- Zr3C2 (P-3m1, trigonal): DFT (PBEsol) intrinsic resistivity at 300 K 29.7 μΩ·cm
- NbMnPt2 (I4/mmm, tetragonal): DFT (PBEsol) (remark: not the ground state) net spin moment 0.66 Bohr magnetons per atom